DFT results

| Formula | Symmetry | System | Theory | Result | experiment |
|---|---|---|---|---|---|
| CaTaIr | P4/nmm, #129 | on the lattice of CaHfIr | DFT-r2SCAN | phonon contribution to the basal-plane electrical resistivity at 300 K 12.35 uOhm cm; phonon-limited resistivity along the c axis at 300 K 72.19 uOhm cm; electron-phonon coupling strength λ 0.220; electron mean free path (EMFP) at 300 K 10.45 nm | - |
| Ba3Bi2O8 | R-3m, #166 | - | r²SCAN+D3(BJ) | lowest ω_opt(Γ) (< 0 if imaginary) -83.71 1/cm; ε_∞ (isotropic average) 4.059; direction-averaged n(0) 2.015 | - |
| CsPbTlCl6 | P312 | -1% biaxial strain in the (11-20) plane | mBEEF | theoretical energy band gap 2.3 eV | - |
| GaVO4 | Fd-3m, #227 | - | DFT-HSE06 | theoretical E_g^dir 4.930 eV; directionally averaged hole effective mass (harmonic mean) 1.785 mₑ; polycrystalline shear modulus in the Voigt-Reuss-Hill approximation 51.46 GPa; modulus of elasticity (Hill average) 142.1 GPa; stiffness matrix element C11 306.9 GPa; stiffness matrix element C12 99.82 GPa | - |
| alpha-V2O5 | Pmmn | +0.5% biaxial strain in the (001) plane | DFT-r2SCAN | total (electronic + ionic) dielectric constant 18 | unstrained V2O5 (Pmmn): static permittivity = 14 |
| TiMo2Si2C5 | P3m1, #156 | - | vdW-DF3-opt2 | formation enthalpy 0.1 eV atom⁻¹ | - |
| Zr2SSeTe2 | P3m1, #156 | - | HSE06+D3(BJ) | average volume per atom 25 A^3/atom | - |
| Ni6Zn2N | Fm-3m, #225 | - | DFT-r2SCAN | electron-phonon coupling strength λ 0.300; electron mean free path (EMFP) at 300 K 5.896 nm | - |
| Cd3Hg2S4Te | Imm2, #44 | -3% biaxial strain in the (100) plane | DFT-HSE06 | theoretical energy band gap 0.7 eV | - |
| In4Bi | P-3m1, #164 | -1.6% uniaxial strain along [1-100] | DFT (LDA) | average volume per atom 26 A^3/atom | - |
| HfZrBr8 | P2, #3 | - | rVV10 | average volume per atom 32 A^3/atom | - |
| IrAg7 | Fm-3m, #225 | +1.5% biaxial strain in the (001) plane | CHGNet 0.3.0 (machine-learned potential) | strain energy 1.626 meV per atom; mean in-plane stress (negative in compression) 0.981 GPa | - |
| Al4PAs3 | P-4m2 | +3% biaxial strain in the (001) plane, other dimensions held | DFT-HSE06 | theoretical energy band gap 2.1 eV | - |
| MgLa3Y2 | P4/mmm, #123 | - | vdW-DF2 | lowest ω_opt(Γ) (< 0 if imaginary) 44.46 1/cm | - |
| Al4CO4 | Cmc21, #36 | - | DFT-r2SCAN | theoretical energy band gap 4.3 eV | - |
| AsTeBr | P63mc, #186 | - | DD-PBE0 | theoretical energy band gap 1.2 eV | - |